Simulation summary

Cs2SnGeBr6 in P4/mmm, 1 + 1 superlattice | PET-MAD-S 1.6 (machine-learned potential) | formation energy: -1.41 eV/atom
PtO2, sheet, two layers, turned 180°, O over a deeper O | PBE+D3(BJ) | a-axis length: 3.141 Å | avg. NN distance r$_{NN}$: 2.046 Å | vertical distance between the top and bottom atoms: 6.186 Å | vertical separation of the two layer centers: 4.289 Å
GaSSbSe$_2$, sheet, bilayer, one layer rotated by 180°, Se directly above S | r2SCAN+rVV10 (remark: doubtful: it includes the strain energy of another functional's geometry) | bilayer E$_{bind}$ per unit area: 0.173 J/m²
SbScSeTe$_2$, sheet, bilayer, parallel stacking, Te over Se | vdW-DF2 (remark: doubtful: the smearing may have much effect on the result) | electron affinity: 5.70 eV
CuPt-ordered AsGa$_2$Sb | PET-OMat-S (machine-learned potential) | formation energy: -0.21 eV/atom
AgLi$_2$Mg in Pmma, no. 51, SL with (m, n) = (2, 2) | SevenNet-0 (machine-learned potential) | formation energy: -0.15 eV/atom
I$_2$Mg, sheet, double layer, interlayer rotation 180°, I–I eclipsed across the interface | LDA | calculated minimum direct band gap: 3.714 eV
NbSTe in R3m, no. 160 | r2SCAN+rVV10 (remark: doubtful) | density of states within about 0.4 eV of the Fermi energy: 0.731 states/eV per atom
Co$_2$GeNi$_2$Si$_3$ in Pm, no. 6, SL with (m, n) = (1, 1) | PBEsol (remark: doubtful: it includes the strain energy of another functional's geometry) | formation energy: -0.53 eV/atom
ScBiSe2Te, sheet, two layers, turned 180°, Te over Bi | PBE+D3(BJ) (remark: doubtful: the gap is so narrow that the bands may be crossed or inverted) | calculated energy gap: 0.03 eV
BrClLa$_2$Te$_2$ in P2$_1$/c, no. 14, SL with (m, n) = (2, 2) | PBE | D$_{calc}$: 6.033 g cm⁻³ | avg. NN distance r$_{NN}$: 3.143 Å | a-axis length: 9.151 Å | unit-cell edge length b: 9.606 Å | lattice parameter c: 8.120 Å | angle β between the conventional lattice vectors a and c: 90.01 deg
Ni3SeS in R3, 1 + 1 superlattice | PBE | density of states within about 0.4 eV of the Fermi energy: 0.479 states/eV per atom
AsMoP$_2$SbW in Cm, no. 8, SL with (m, n) = (1, 1) | r2SCAN | D$_{calc}$: 8.698 g cm⁻³ | avg. NN distance r$_{NN}$: 2.424 Å | a-axis length: 11.84 Å | unit-cell edge length b: 3.216 Å | lattice parameter c: 5.400 Å | angle β between the conventional lattice vectors a and c: 92.16 deg
B$_4$CoFePdPt in Pm, no. 6, SL with (m, n) = (1, 1) | SevenNet-0 (machine-learned potential) (remark: doubtful: it relaxed to a cell whose proportions differ from the given one's by over 8%) | formation energy: -0.25 eV/atom
Br$_3$Cs$_2$I$_3$V$_2$ in P$\bar{3}$m1, no. 164, SL with (m, n) = (2, 2) | PBEsol (remark: not the ground state) | volume per atom: 34.7 Å³/atom
Cd3ZnTe2Se2 in Pm | PBEsol | average distance between Te and its 4 nearest neighbours: 2.720 Å
GaGeNi$_6$ in P4/mmm, no. 123, SL with (m, n) = (1, 1) | PBE | magnetic moment per atom: 0.12 Bohr magnetons per atom
ClLiNTa in P$\bar{6}$m2, no. 187 | AM05 | calculated energy gap: 0.00 eV
HfO$_4$Ti in P$\bar{4}$m2, no. 115 | PBE (remark: doubtful) | effective mass of electrons: 1.06 mₑ
ferrite (Fe) | WC | magnetic moment per atom: 2.15 Bohr magnetons per atom; vs experiment: saturation moment per atom 2.219 μB (bcc)
S$_2$Zr, sheet, two monolayers stacked with a 180° twist, sulfur above deeper-lying sulfur | LDA (remark: doubtful) | IP: 6.42 eV
Br$_3$Cl$_3$La$_2$ in P$\bar{6}$, no. 174, SL with (m, n) = (1, 1) | r2SCAN | volume per atom: 29.0 Å³/atom
MoTe$_2$, sheet, double layer, interlayer rotation 180°, Te–Te eclipsed across the interface | rev-vdW-DF2 | bilayer E$_{bind}$ per unit area: 0.218 J/m²
MnSi$_2$W in Amm2, no. 38 | PW91 | calculated energy gap: 0.00 eV